Calculated properties

Calculations on the surface reaction SiH4_ads → SiH3_ads + H_ads on CoSi2(110), Co/Si termination with harmonic transition-state theory on r²SCAN+rVV10//rev-vdW-DF2 (remark: the same calculation in rev-vdW-DF2 missed its lab check on barriers; it probably has a faster way to split; no saddle, as the path falls straight to the products; a reactant or product has no intact minimum) yield a log10 of the reverse rate constant in s⁻¹ at 300 °C, per site at unit coverages of 2.6. With optB88-vdW//rev-vdW-DF2, we obtain for atomic H adsorbed on Al-terminated RuAl(100) precovered with 1.9 chd per nm² (1.61 nm² cell, chd: 1,3-cyclohexadiene) (remark: the same calculation in rev-vdW-DF2 missed its lab check on clean surfaces; the program warned about an electronic state; the clean surface's cell may differ in width) a ΔE_ads relative to the clean surface (positive = weaker adsorption) of 0.05 eV. With r²SCAN+rVV10, we obtain for the band of the symmetric C-H stretch of CH3 bonded to Si (2 modes per cell) at the reacting site before the step O-H* + O-SiMe2(NMe2)* → (O)2SiMe2* + HNMe2 (earlier: SiMe2(NMe2)2 binds at O-H and loses NMe2 as HNMe2) on amorphous InGaZnO4 surface carrying 6.9 × 10¹⁴ OH/cm² (computational cell 1.2 nm² in area) (remark: one small patch, and a learned potential made the glass) a mean bond length ⟨r⟩ of the stretching bonds of 1.095 Å and an interatomic force constant along the bond axis, from the Cartesian Hessian of 29.9 eV/Å². Calculations on Al on Hf's site next to Ta on Hf's site in HfO2 (Pca21) (charge -1, spin 1/2, about C1 symmetry, nucleus: O with 1 Ta at 2.04 Å and 2 Hf at 2.10 to 2.15 Å, 2.04 Å from the atom with the most spin) with DD-PBE0 on HSE06 geometries (remark: the electron may be partly the host's own) yield an isotropic ¹⁷O HFCC of 3.63 MHz, a uniaxial hyperfine constant b of the oxygen-17 nucleus (A∥ = a + 2b) of -4.12 MHz, a CQ(¹⁷O) of 2.66 MHz and an atomic spin population (Voronoi partitioning) of 0.045 electrons. With r²SCAN+rVV10//rev-vdW-DF2, we obtain for the surface reaction SiHI2_ads → SiI2_ads + H_ads on Ti5Si3(0001), Si/Ti termination (remark: not checked against measurements; run without spin, with rev-vdW-DF2's change with spin added; the program warned about an electronic state) a ΔE_rxn (species adsorbed separately) of -0.94 eV. Calculations on the gas-phase ligand exchange Ti(N(CH3)2)2Cl2 + Si2H6 → TiH(N(CH3)2)Cl2 + CH3N(CH3)SiH2SiH3 with transition-state theory with Eckart tunneling on ωB97M-V//ωB97X-D3(BJ) (remark: not checked against measurements) yield a log10 k_HPL at 100 °C (k in cm³/molecule/s) of -23.7, a log10 k_HPL at 200 °C (k in cm³/molecule/s) of -22.0, a log10 k_HPL at 300 °C (k in cm³/molecule/s) of -20.9 and a log10 k_HPL at 400 °C (k in cm³/molecule/s) of -20.1. Calculations on thermal ALD of ZrAl3 on Al-terminated D023-ZrAl3(110) from ZrF4, then Al(CH3CH(CH2)CH3)3 (doses: 10 Pa for 2 s then 100 Pa for 10 s, with 5 s purges) with a mean-field microkinetic model on rev-vdW-DF2 (worse than guessing on published processes) (remark: this model missed its lab check; no growth of ZrAl3; that may be false, as this functional puts deposition too far uphill; the co-reactant alone keeps depositing its own metal; growth may be false, as a reactant would probably just condense) yield a net Al loading per cycle at T = 100 °C of 0.00 atoms/nm² and a net Zr loading per cycle at T = 100 °C of 0.00 atoms/nm². With r²SCAN+rVV10, we obtain for the band of the O-H stretch of weakly hydrogen-bonded OH bonded to Si (the higher in wavenumber of 2 such; 2 modes per cell) at the reacting site before the step Hf-O-H* + HfCl4 → Hf-O-HfCl3* + HCl (earlier: HfCl4 binds at O-H and loses Cl as HCl, then H2O replaces the grafted group's Cl with OH, releasing HCl (three times)) on Q³ α-cristobalite SiO2(101) surface (4.9 SiOH nm⁻²) (computational cell 1.6 nm² in area) (remark: such values missed their lab check in r2SCAN+rVV10; rough for a hydrogen-bonded group) an anharmonic vibrational frequency in the Morse approximation of 3571 cm^-1. With PBE0-D3(BJ)//ωB97X-D3(BJ), we obtain for the gas-phase dissociative electron attachment e⁻ + Pt(MeCp)Me2(NH2) → Pt(MeCp)Me(NH2)⁻ + CH3 (remark: not checked against measurements) a 0 K thermochemical limit for the reaction of 0.52 eV. Calculations on an O vacancy (charge +2; 0.1 Å into the amorphous Al2O3 from the interface; nearest its centre are O at 2.1 Å, Al at 2.1 Å and O at 2.4 Å) in a stack of amorphous HfO2 on amorphous Al2O3 with PBEsol on HSE06 geometries (remark: atoms' shifts narrowly missed their lab check; one small model of the interface; includes a wider rearrangement of the stack; atoms move off their sites; a lower structure may be missing) yield a defect-induced O 1s core-level binding energy shift (initial-state approximation, single atom at 2.7 Å from the defect centre, higher-valued of 2 groups there) of 0.57 eV, a defect-induced initial-state O 1s core-level shift for one atom 3.0 Å from the defect center of 0.44 eV, a defect-induced Al 2p XPS binding energy shift in the initial-state approximation for the one atom of the lower-valued of 2 types located 3.1 Å from the center of the defect of 0.36 eV, a defect-induced Al 2p core-level binding energy shift (initial-state approximation, single atom at 3.1 Å from the defect centre, higher-valued of 2 groups there) of 0.55 eV, a defect-induced O 1s XPS binding energy shift in the initial-state approximation for the one atom of the lower-valued of 2 types located 3.1 Å from the center of the defect of -0.38 eV and a defect-induced O 1s core-level binding energy shift (initial-state approximation, single atom at 3.1 Å from the defect centre, higher-valued of 2 groups there) of 0.28 eV. With r²SCAN + Landauer transport, we obtain for Mo solute at the Σ9 (114)[1-10] STGB in bcc W (W-site substitution, solute areal density 4.69 nm⁻²) (remark: this method missed its lab check on pure metals' clean boundaries; may not be converged) an additional specific resistance due to the solute of 0.040 fΩ m², a specific resistance of 1.36 fΩ m², an average reflection probability R of 54.2 % and a Landauer G/A of 0.3986 ×10¹⁵ S/m². With HSE06 on r²SCAN geometries, we obtain for an O atom (bonded to 1 In and 2 Ga; 2.87 Å from the defect) at an O vacancy (charge +2; the missing O was bonded to 1 In and 2 Ga; nearest metals Ga at 1.7 Å, Ga at 1.8 Å, In at 2.1 Å, Ga at 2.9 Å and Ga at 3.2 Å) in amorphous In-Ga mixed oxide with a molar In-to-Ga ratio of 1:1 (remark: such values missed their lab check; a learned potential made the glass; includes a lasting rearrangement of the glass) a ¹⁷O C_Q of 4.29 MHz. Calculations on Zn0.67Mg0.33O with 4.17% cation-site Be doping in the layered-hexagonal (h-BN-type) phase, layers held planar (no applied stress, one SQS realization with cell contents Zn30Mg16Be2O48) with r²SCAN+rVV10 yield a cell volume normalized per cation site of 21.88 Å³ and a c/a ratio of 1.281. With DFT-r2SCAN, we obtain for an O atom (bonded to 1 In, 1 Ga and 1 Zn at 1.82 to 2.12 Å) in amorphous In-Ga-Zn oxide (In:Ga:Zn = 1:1:2) (defect-free, quenched sample 7) (remark: such values missed their lab check; a learned potential made the glass) a ¹⁷O C_Q of 5.38 MHz and an EFG asymmetry parameter η of 0.40. With TASK on r²SCAN geometries, we obtain for InSb (space group F-43m) doped with 4.5×10²⁰ cm⁻³ C occupying 3.12% of the Sb sublattice (periodically arranged neutral impurities, cell dimensions from r2SCAN+rVV10 for the undoped crystal, no spin-orbit interaction) (remark: not checked against measurements) a number of free holes contributed by each dopant atom of 1. Calculations on an extra Cu atom in phosphosilicate glass with one P to eight Si (charge 0, mean over cells) with HSE06 on r²SCAN geometries (remark: not checked against measurements; the glass is a bond-switching model) yield a migration barrier over 10 Å from the lowest-energy site of 1.01 eV. Calculations on ZnTe (space group F-43m) doped with 5.6×10²⁰ cm⁻³ Li occupying 3.12% of the Zn sublattice (periodically arranged neutral impurities, cell dimensions from r2SCAN+rVV10 for the undoped crystal, no spin-orbit interaction) with LAK on r²SCAN geometries (remark: not checked against measurements) yield a number of free holes contributed by each dopant atom of 1. Calculations on Ba-doped m-HfO2 (P21/c), 6.25 cat% Ba, with 3.12% compensating O vacancies (lattice-matched to the polar phase's (111) plane under -2% biaxial strain, own minimum-energy orientation, cation disorder from a single Hf30Ba2O62 SQS) with DFT-PBEsol (remark: not checked against measurements; the monoclinic phase is strongly distorted) yield an energy referenced to the polar Pca21 film of -1.3 meV per formula unit. Calculations on SiCl4/Si-terminated Mo3Si(110) with an F precoverage of 14.8 nm⁻² (slab area 1.35 × 10⁻¹⁴ cm² per cell) with rev-vdW-DF2 (remark: the surface itself rearranges; the layer has a lower arrangement that the search missed; may include a further rebuilding of the surface) yield a longest intra-adsorbate Cl-Si bond length of 2.04 Å. Calculations on halite-type ZnS with magnesium replacing 25% of the host cations (no applied stress, one SQS realization with cell contents Zn36Mg12S48) with DFT (LDA) (remark: the same calculation in r2SCAN+rVV10 missed its lab check) yield an energy referenced to the wurtzite polymorph of 366.9 meV per formula unit. Calculations on an extra Co atom in amorphous TeO2 (charge +2, mean over cells' lowest sites) with DFT-r2SCAN (remark: this method missed its lab check; a learned potential made the glass) yield a NN distance around Co of 1.90 Å. Calculations on copper incorporated on the niobium sublattice (Cu_{Nb}) in ferroelectric LiNbO3 (R3c, #161) with DFT-HSE06 yield a distance between Cu and its nearest neighbor O in the +3 charge state of 1.80 Å, an off-center displacement of Cu (charge state +3) of 0.82 Å, a distance between Cu and its nearest neighbor O in the +1 charge state of 1.87 Å, an off-center displacement of Cu (charge state +1) of 0.55 Å, a distance between Cu and its nearest neighbor O in the -2 charge state of 1.95 Å and an off-center displacement of Cu (charge state -2) of 0.08 Å. With ωB97M-V/SMD//B3LYP-D4, we obtain for the aqueous cleavage of the Si-O bond of Si(OH)3-OB(OH)3⁻ (a cluster model of borosilicate glass) by H3PO4 with H3O⁺ (with 3 extra water molecules treated explicitly, 1 mol L⁻¹ preassembled etchant, via an associative pathway) (remark: this method missed its lab check) a relative Gibbs energy of the post-reaction complex (25 °C, separated reactants as zero) of -25.6 kJ mol⁻¹. Calculations on the etch step *CoCl2 + *Cl → CoCl3(g) (the Co is an adatom, and takes Cl from the terrace) on Co(0001) with 7.1×10¹⁴ Cl/cm² on its terrace (periodic surface cell, 0.84 nm² in area) with RPBE//r²SCAN+rVV10 (remark: not checked against measurements) yield an activation energy of 0.16 eV.